the gas-phase dissociation WCl5(SMe) → WCl5 + SMe
functional: r²SCAN-D4//ωB97X-D3(BJ)
remark: not checked against measurements
bond dissociation energy (BDE) at 0 K: 1.62 eV

Ga(OH) + F channel of gas-phase GaF(OH) dissociation
functional: ωB97M-V//ωB97X-D3(BJ)
remark: not checked against measurements
bond dissociation energy (BDE) at 0 K: 3.12 eV

reaction YBr(g) → Y(g) + Br(g)
functional: CCSD(T)//ωB97X-D3(BJ)
remark: not checked against measurements; includes a large, rough spin-orbit shift; an atom's spin-orbit lowering may be too small
bond dissociation energy (BDE) at 0 K: 4.58 eV

NbH$_{3}$ + H channel of gas-phase NbH$_{4}$ dissociation
functional: CCSD(T)//ωB97X-D3(BJ)
remark: not checked against measurements; a structure keeps a stray imaginary mode
bond dissociation energy (BDE) at 0 K: 2.79 eV

gas-phase dissociation ZrMe(OMe) → ZrMe + OCH3
functional: r²SCAN-D4//ωB97X-D3(BJ)
remark: not checked against measurements; a ground state's spin is unsure
bond dissociation energy (BDE) at 0 K: 4.91 eV

the gas-phase dissociation MgFCl → MgF + Cl
functional: r²SCAN-D4//ωB97X-D3(BJ)
remark: not checked against measurements
bond dissociation energy (BDE) at 0 K: 4.67 eV

gas-phase dissociation Co(MeCp)(CO) → Co(CO) + MeCp
functional: PBE0-D3(BJ)//ωB97X-D3(BJ)
remark: not checked against measurements
bond dissociation energy (BDE) at 0 K: 3.76 eV

the gas-phase dissociation Ta(SH) → Ta + SH
functional: r²SCAN-D4//ωB97X-D3(BJ)
remark: not checked against measurements; a ground state's spin is unsure; an atom's spin-orbit lowering may be too small
bond dissociation energy (BDE) at 0 K: 3.62 eV

gas-phase dissociation SnMe3(SiCl3) → SnMe2(SiCl3) + CH3
functional: r²SCAN-D4//ωB97X-D3(BJ)
remark: not checked against measurements
bond dissociation energy (BDE) at 0 K: 2.63 eV

gas-phase GeH(CF$_{3}$) fragmentation yielding GeH and CF$_{3}$
functional: B2GP-PLYP-D3(BJ)//ωB97X-D3(BJ)
remark: not checked against measurements
bond dissociation energy (BDE) at 0 K: 2.65 eV

the gas-phase dissociation CrO2H(OiPr) → CrO2(OiPr) + H
functional: ωB97M-V//ωB97X-D3(BJ)
remark: not checked against measurements; the double hybrid and the other functionals disagree
bond dissociation energy (BDE) at 0 K: 2.19 eV

the gas-phase dissociation GaMe(NMe3) → Ga(NMe3) + CH3
functional: PBE0-D3(BJ)//ωB97X-D3(BJ)
remark: not checked against measurements
bond dissociation energy (BDE) at 0 K: 2.54 eV